Calculated properties

a-InGaZnO4, Zn atom (bonded to 4 O; 3.66 Å from the defect) at interstitial H (charge +1; as a hydroxyl; nearest metals In at 2.6 Å, In at 2.6 Å, In at 2.8 Å, Ga at 3.3 Å and In at 3.3 Å) by DFT (r2SCAN) (remark: not checked against measurements; a learned potential made the glass; without the cell's charged background, about 0.2 eV higher per unit of positive charge; with the core hole its sign may differ) => initial-state chemical shift of the Zn 1s binding energy from its mean in the defect-free film 0.06 eV, initial-state zinc 1s core-electron binding energy minus that of the same atom without the defect 0.03 eV